Computed values

r²SCAN gives ScMo3B8 [P6/mmm, no. 191] a formation energy per atom of -0.52 eV atom⁻¹.